In3GaTeSe3 (P3m1) by PBE+D3(BJ) => VRH shear modulus G 14.75 GPa, E_VRH 37.60 GPa, elastic tensor component C11 62.29 GPa, elastic tensor component C12 20.29 GPa, elastic tensor component C13 15.10 GPa
Ge4Te3S (R3m) by MACE-MPA-0 (machine-learned potential) => VRH shear modulus G 15.61 GPa, E_VRH 40.40 GPa, elastic tensor component C11 67.02 GPa, elastic tensor component C12 20.74 GPa, elastic tensor component C13 25.84 GPa, elastic tensor component C33 32.85 GPa